Calculated properties

the gas-phase dissociative electron attachment e⁻ + MoO2Cl(NEtMe) → MoO2Cl⁻ + NEtMe was studied in PBE0-D3(BJ)//ωB97X-D3(BJ) (remark: not checked against measurements; a ground state's spin is unsure), where its E_th (thermochemical, 0 K) equals 1.13 eV.
Zn(C2H5)2(ads) → Zn(C2H5)(ads) + C2H5(ads) on Mo(110) was studied in rev-vdW-DF2 (remark: this method missed its lab check; the saddle has no imaginary mode on a rigid slab; it probably has a faster way to split), where its forward barrier E_a,fwd, referenced to the adsorbed reactant equals 0.04 eV and its transition-state energy relative to the gas-phase reactant equals -1.65 eV.
Within r2SCAN+rVV10, monoclinic (P21/c) HfO2 with Al on 12.5% of the cation sites, Ce on 6.25% of the cation sites and compensating vacancies on 3.12% of the O sites (stress-free, one quasi-random Hf26Al4Ce2O62 cell) is found to have a Z*(Al), mean of 3.33 e, a Z*(Hf), mean of 5.10 e, a Z*(Ce), mean of 5.21 e and a Z*(O), mean of -2.52 e.
Within ωB97X-D3(BJ), the gas-phase reaction Si(CH3)3(N(CH3)2) + Si(NH2)4 → Si(CH3)3(NH2) + Si(NH2)3(N(CH3)2) (second reactant: a molecular model of an amino group; surface modeled: silicon nitride) is found to have an entropy change at 298 K and 1 bar from the separated reactants to the singlet activated complex of step 1 of 2 of -210.7 J/(mol K) and a ΔZPE‡ relative to separated reactants (singlet path, step 1 of 2) of 12.4 kJ mol⁻¹.
Within RPBE, a Sn atom occupying a Ta lattice site (Sn(Ta)) in WC-type tantalum nitride (remark: a doubtful electronic state; not checked against measurements) is found to have a relaxation volume of 5.2 Å³, a strain derivative of the formation energy under tensile biaxial strain in the (001) plane of -94 meV/% and a strain coefficient of the formation energy for uniaxial stress along [100], tension positive of -33 meV/%.
the gas-phase dissociative electron attachment e⁻ + GeCl2(NHMe2) → GeCl(NHMe2)⁻ (as loosely held pieces) + Cl was studied in r2SCAN-D4//ωB97X-D3(BJ) (remark: not checked against measurements), where its E_th (thermochemical, 0 K) equals 3.57 eV.
Within HSE06, a Si atom occupying a Zr lattice site (Si(Zr)) in m-zirconium dioxide (remark: a charge may not be stable; the host's gap may be too narrow) is found to have a (0/-) defect level above the top of the valence band of 4.73 eV, a (0/-) defect level below the bottom of the conduction band of 0.54 eV, a (-/2-) defect level above the top of the valence band of 4.87 eV and a (-/2-) defect level below the bottom of the conduction band of 0.39 eV.
Within rev-vdW-DF2//r2SCAN+rVV10, the etch step (*Si)SiCl3 + Cl(g) → *Si• + SiCl4(g) (Cl• breaking the last Si-Si back bond; once the site has reacted with 2 Cl2; Ge in place of one of the site's Si neighbours) on Si(100)-(2×1):Cl with one Cl on each dimer atom (1.18 nm² slab cell) (remark: r2SCAN+rVV10 missed its lab check on barriers; a lower path may exist; includes the strain of a crowded layer; semilocal DFT tends to lower or remove radicals' barriers; without the halogen atom's spin-orbit coupling) is found to have a saddle-point energy relative to the separated reactants of -0.11 eV.
Within RPBE, Cu substituting for Ru at the Σ3 (111)[1-10] symmetric tilt grain boundary in CsCl-type RuAl (1.62 solute atoms per nm²) (remark: not checked against measurements; the solute's site lies off the boundary plane) is found to have a segregation energy at the most favorable site relative to the corresponding bulk RuAl site, negative if segregating of 0.11 eV.
An O atom (bonded to 1 In, 1 Ga and 1 Zn; 3.04 Å from the defect) at an O vacancy (charge 0; the missing O was bonded to 1 In, 1 Ga and 1 Zn; nearest metals Ga at 1.8 Å, In at 2.1 Å, Zn at 2.4 Å, Ga at 2.8 Å and Ga at 3.2 Å) in amorphous InGaZnO4 was studied in HSE06 on r2SCAN geometries (remark: such values missed their lab check; a learned potential made the glass; it may ionize in a larger cell), where its ¹⁷O C_Q equals 5.99 MHz.
Within harmonic transition-state theory on r2SCAN+rVV10//rev-vdW-DF2, RuH(PF2)2(PF3)(ads) → RuH(PF2)2(ads) + PF3(ads) on Ru(0001) (remark: the same calculation in rev-vdW-DF2 missed its lab check on barriers; only an estimate, as no saddle converged) is found to have a lg(k_fwd/s⁻¹) at 200 °C of -1.4, a lg(k_fwd/s⁻¹) at 300 °C of 1.1, a lg(k_fwd/s⁻¹) at 400 °C of 2.9 and a log10 of the reverse reaction rate per site in s⁻¹ at unit coverages and 300 °C of 0.8.
LuPdIn (P-62m) (single-crystalline, (11-20) top surface, I ∥ [0001], specularity parameter p = 0 at all surfaces) was studied in r2SCAN + a Boltzmann size-effect model (remark: not checked against measurements; its bulk resistivity comes from a calculation that missed its lab check; the phonons aren't converged), where its resistivity of a 5 nm wide square wire at 295 K equals 32.6 μΩ cm, its resistivity of a 10 nm wide square wire at 295 K equals 28.8 μΩ cm and its resistivity of a 20 nm wide square wire at 295 K equals 27.0 μΩ cm.
Within rev-vdW-DF2, Ta(NMe2)5 adsorbed on TiN(111), with a full layer of O in the places of the next N (coverage 0.68 per nm², intact) (remark: partly dissociated, with a bond stretched by over 18%; an idealized termination; a bond of the surface opens) is found to have a d_min(N_ads-Ti_surf) of 2.05 Å.
(cyclopentadienyl)tris(dimethylamido)hafnium adsorbed on a full inhibitor layer of HCOOH (bound by HCOOH + OH* → CHO2* + H2O; 6.7 per nm²) on amorphous HfO2 with 6.7 OH per nm² (1.19 nm² cell) was studied in rev-vdW-DF2//r2SCAN+rVV10 (remark: not checked against measurements; one patch of a glass that a learned potential made), where its adsorption energy of the intact molecule, negative when bound equals -0.89 eV.
gaseous GaCl2Br (name: bromodichlorogallium) was studied in ωB97M-V//ωB97X-D3(BJ), where its ionization energy without geometry relaxation equals 11.25 eV.
L12 NbRh3 was studied in LAK (remark: not checked against measurements), where its specific Sharvin conductance, (001) plane equals 0.805 ×10¹⁵ S/m², its specific Sharvin conductance, (110) plane equals 0.772 ×10¹⁵ S/m², its specific Sharvin conductance, (111) plane equals 0.781 ×10¹⁵ S/m² and its ballistic conductance per area, mean over all planes equals 0.786 ×10¹⁵ S/m².